First-principles data

At the r²SCAN level, a Sc3In/a-Al2O3 stack (remark: a learned potential made the glass; this method failed a lab check: effective work function on HfO₂) shows an effective work function of 3.46 eV. According to r²SCAN, an Ir3Mg/a-ZrO2 stack (remark: a learned potential made the glass; this method failed a lab check: effective work function on HfO₂) has an effective work function of 4.13 eV. At the r²SCAN level, a BiPt/a-Al2O3 stack (remark: a learned potential made the glass; this method failed a lab check: effective work function on HfO₂) shows an effective work function of 4.15 eV. According to r²SCAN, a Mn3Pd/a-ZrO2 stack (remark: a learned potential made the glass; this method failed a lab check: effective work function on HfO₂) has an effective work function of 4.35 eV. At the r²SCAN level, a Zr3Ni/a-SiO2 stack (remark: a learned potential made the glass) shows an effective work function of 3.48 eV, a work function of the parted electrode of 3.31 eV and a unrelaxed work of separation of 2.70 J/m². At the r²SCAN level, a Ti3Cu/a-HfO2 stack (remark: a learned potential made the glass; this method failed a lab check: effective work function on HfO₂) shows an effective work function of 3.54 eV. At the r²SCAN level, W3Cr on amorphous ZrO2 (remark: a learned potential made the glass; this method failed a lab check: effective work function on HfO₂) shows an effective work function of 4.02 eV. At the r²SCAN level, an AlSn/a-Al2O3 stack (remark: a learned potential made the glass; this method failed a lab check: effective work function on HfO₂) shows an effective work function of 3.94 eV.